Calculated properties

* BaLiSeH (P4/nmm): r²SCAN+D4 hole effective mass mh* harmonically averaged over directions 0.539 m0
* Cd2Zn2SSe3 (P3m1): LDA hole effective mass mh* harmonically averaged over directions 0.232 m0
* CaSrO2 (Pnma): r²SCAN (remark: doubtful) hole effective mass mh* harmonically averaged over directions 1.393 m0
* Y2Ga2BN5 (Imm2): TASK (remark: doubtful) hole effective mass mh* harmonically averaged over directions 0.961 m0
* CdZnMgSeTe2 (C2): MVS hole effective mass mh* harmonically averaged over directions 0.416 m0
* Zn2BeS2Se (I-4m2): SOGGA hole effective mass mh* harmonically averaged over directions 0.367 m0, G_VRH 37.59 GPa, Hill Young's modulus EH 97.65 GPa, C11 139.1 GPa, C12 37.49 GPa
* Ba2PCl (R-3m): GLLB-SC (remark: doubtful) hole effective mass mh* harmonically averaged over directions 1.787 m0
* LaCl2I (R-3m): r²SCAN+D3(BJ) hole effective mass mh* harmonically averaged over directions 1.490 m0
* Co4S3OCl4 (P3m1): PBEsol (remark: doubtful) hole effective mass mh* harmonically averaged over directions 2.486 m0
* PoAlGaO4 (I-4m2): r²SCAN+D4 hole effective mass mh* harmonically averaged over directions 1.321 m0
* NaNCO (R3m), pressurized to 5 GPa: r²SCAN hole effective mass mh* harmonically averaged over directions 1.960 m0
* Sn3S4Se2 (C2/m): HSE06+D3(BJ) (remark: doubtful) hole effective mass mh* harmonically averaged over directions 0.447 m0
* As4Se4IBr3 (Cm): rVV10 hole effective mass mh* harmonically averaged over directions 1.156 m0, G_VRH 11.02 GPa, Hill Young's modulus EH 28.73 GPa, largest normal-mode wavenumber at the simulation cell's Brillouin-zone center 233.3 cm-1, energy relative to the composition-weighted average of AsSeBr and AsSeI in their P21/m forms 1.572 meV atom⁻¹, νH 0.303
* W4SeS3Te4 (Cm): r²SCAN+D3(BJ) hole effective mass mh* harmonically averaged over directions 1.164 m0, largest normal-mode wavenumber at the simulation cell's Brillouin-zone center 388.4 cm-1, energy relative to the composition-weighted average of WSeTe and WSTe in their Pm forms 2.678 meV atom⁻¹
* InAlO3 (R32): r²SCAN (remark: doubtful) hole effective mass mh* harmonically averaged over directions 1.748 m0
* Cd2LiNaI6 (Cm): r²SCAN+D3(BJ) (remark: doubtful) hole effective mass mh* harmonically averaged over directions 0.741 m0